Simulation summary

## CHF₃ precursor or reactant on an unpassivated cubic TaN (100) surface, distorted, non-dissociative adsorption, θ = 0.65 nm⁻²
vdW-DF2 results
remark: the thin slab distorts; the surface is metastable, as it has a lower form
shortest bond from adsorbate F to surface Ta: 2.62 Å